Calculated properties

Task: estimate the r2SCAN with semicore states result for a Zn atom (bonded to 4 O at 1.94 to 2.10 Å) in amorphous oxide of Ga and Zn in the atomic ratio 1:5 (undefected host, quenched structure no. 7) (remark: such values missed their lab check; a learned potential made the glass; the sign means little, as η is near 1).
Answer: C_Q (e²qQ/h) of ⁶⁷Zn 26.9 MHz

Q: What does HSE06 on r2SCAN geometries give for a Zn atom (neighbours O at 1.86 and 1.86 Å; H at 1.58 Å; nearest metal Zn at 2.99 Å; 1.58 Å from the defect) at an O vacancy holding one H (charge +1; as H on metal; the missing O was bonded to 1 Ga and 3 Zn; nearest metals Zn at 1.7 Å, Zn at 2.1 Å, Ga at 2.7 Å, Zn at 2.7 Å and Ga at 3.5 Å) in amorphous In-Ga-Zn oxide (In:Ga:Zn = 1:3:6) (remark: such values missed their lab check; a learned potential made the glass)?
A: The C_Q (e²qQ/h) of ⁶⁷Zn is 59.3 MHz and the ηQ is 0.16.

Q: What does r2SCAN with semicore states give for a Zn atom (bonded to 4 O at 1.98 to 2.04 Å) in amorphous oxide of In and Zn in the atomic ratio 1:5 (undefected host, quenched structure no. 3) (remark: such values missed their lab check; a learned potential made the glass)?
A: The C_Q (e²qQ/h) of ⁶⁷Zn is 23.2 MHz.

Q: What does r2SCAN give for a Zn atom (bonded to 4 O; 2.72 Å from the defect) at interstitial H (charge -1; as a hydroxyl; nearest metals Zn at 2.4 Å, Zn at 2.5 Å, Ga at 2.6 Å, Zn at 2.7 Å and Ga at 3.2 Å) in amorphous oxide of Ga and Zn in the atomic ratio 1:2 (remark: such values missed their lab check; a learned potential made the glass; the structure isn't a minimum in HSE06; metals trap two of the electrons, and in HSE06 such forms are almost never as stable as charge +1; includes a lasting rearrangement of the glass)?
A: The C_Q (e²qQ/h) of ⁶⁷Zn is 24.2 MHz and the ηQ is 0.85.